{"compound": "Zr3NiO", "space_group": "Cmcm", "system": "uniaxial strain ε = -1% along [100]", "method": "PBEsol", "density of states N(E) averaged over approximately E_F ± 0.2 eV [states/eV per atom]": 0.665, "strain energy [meV atom⁻¹]": 1.115, "uniaxial stress (tension positive) [GPa]": -2.283}
{"compound": "K2BiRuO6", "space_group": "Fm-3m", "method": "MACE-MPA-0 (machine-learned potential)", "compression modulus [GPa]": 81}
{"compound": "TiHfCN", "space_group": "P4/mmm", "method": "PET-OMAD-S (machine-learned potential)", "frequency of the lowest Γ-point optical mode (negative values denote imaginary frequencies) [1/cm]": 219.8}
{"compound": "Cs2InBiI6", "space_group": "R-3", "method": "HSE06", "computed direct gap E_g,dir [eV]": 1.335}
{"compound": "Ca3ScNSb2", "space_group": "Immm", "system": "under uniaxial strain of +1% in the [010] direction, other dimensions fixed", "method": "PBEsol", "density of states N(E) averaged over approximately E_F ± 0.2 eV [states/eV per atom]": 0.040, "strain energy [meV atom⁻¹]": 0.909, "uniaxial stress (tension positive) [GPa]": 1.317}
{"compound": "YCuCoGe2", "space_group": "I-4m2", "method": "r²SCAN", "remark": "doubtful: it includes the strain energy of another functional's geometry", "formation energy [eV atom⁻¹]": -0.54}
{"compound": "Mg2Hg3ZnS6", "space_group": "P3m1", "system": "under 1 GPa", "method": "HSE06", "average electron effective mass [m0]": 0.16}
{"compound": "MgTi3Ir2NiIn2", "space_group": "Amm2", "method": "SevenNet-0 (machine-learned potential)", "volume per atom [A^3/atom]": 16.8}
{"compound": "Cs2CoSeSF", "space_group": "Cm", "system": "-1% uniaxial strain along [11-20]", "method": "r2SCAN+rVV10", "volume per atom [A^3/atom]": 22.7}
{"compound": "RuFe2ZnC", "space_group": "P4/mmm", "system": "+3.6% uniaxial strain along [001], other dimensions held", "method": "mBEEF", "density of states N(E) averaged over approximately E_F ± 0.2 eV [states/eV per atom]": 0.632, "DOS spin polarization near E_F [%]": -56.59, "maximum site-projected spin moment [Bohr magnetons]": 2.366, "strain energy [meV atom⁻¹]": 19.19, "uniaxial stress (tension positive) [GPa]": 15.47}
{"compound": "Sn3SiS4Se4", "space_group": "P2/m", "system": "(100) plane strained biaxially by +1.5%", "method": "PET-OMAD-S+D3(BJ) (machine-learned potential)", "remark": "doubtful: it relaxed to a cell whose proportions differ from the given one's by over 8%", "volume per atom [A^3/atom]": 21.7}
{"compound": "CsKLaBiTe4", "space_group": "P2/m", "method": "PBEsol", "remark": "doubtful", "average electron effective mass [m0]": 0.23}
{"compound": "Ca2TeSe", "space_group": "P4/mmm", "method": "r2SCAN+rVV10", "volume per atom [A^3/atom]": 26.9}
{"compound": "Al5N4As", "space_group": "R-3m", "method": "HSE06", "formation energy [eV atom⁻¹]": -0.87}
{"compound": "Co2WSi3", "space_group": "P-4m2", "system": "ε_biax = +1.6% in the (001) plane, all other strains zero", "method": "PBEsol", "strain energy [meV atom⁻¹]": 9.980, "avg. in-plane stress (+ = tension) [GPa]": 7.329}
{"compound": "SrMnSi", "space_group": "P4/nmm", "method": "HISS", "net magnetic moment μ [μ_B/atom]": 1.29}
{"compound": "Pt2Pb3", "space_group": "P-3m1", "method": "HSE12s", "remark": "without LO-TO splitting", "ω_max(Γ) [1/cm]": 120}
{"compound": "VRhCoPt", "space_group": "Pmmm", "method": "LDA", "density of states N(E) averaged over approximately E_F ± 0.2 eV [states/eV per atom]": 0.962, "average Fermi velocity [10⁵ m/s]": 2.778, "maximum site-projected spin moment [Bohr magnetons]": 0.000}
{"compound": "Ta4Au", "space_group": "Fmmm", "system": "(001) plane strained biaxially by -0.8%", "method": "PBEsol", "density of states N(E) averaged over approximately E_F ± 0.2 eV [states/eV per atom]": 0.983, "strain energy [meV atom⁻¹]": 1.351, "avg. in-plane stress (+ = tension) [GPa]": -1.796}
{"compound": "In6NSb2PAs2", "space_group": "Cm", "method": "r²SCAN", "density of states N(E) averaged over approximately E_F ± 0.4 eV [states/eV per atom]": 0.117}
{"compound": "TaZnPd6", "space_group": "P-6m2", "method": "HSEsol", "density of states N(E) averaged over approximately E_F ± 0.2 eV [states/eV per atom]": 0.226}
{"compound": "Ba2Ag4Sn3Pb", "space_group": "P-4m2", "method": "vdW-DF-cx", "remark": "doubtful: it includes the strain energy of another functional's geometry", "formation energy [eV atom⁻¹]": -0.40}
{"compound": "Cd5Sn3", "space_group": "P4/mmm", "system": "in the unit cell of In5Sn3", "method": "WC", "remark": "doubtful", "density of states N(E) averaged over approximately E_F ± 0.2 eV [states/eV per atom]": 0.442}
{"compound": "Sc6MnGeN", "space_group": "F-43m", "method": "PET-OMat-S (machine-learned potential)", "formation energy [eV atom⁻¹]": -0.56}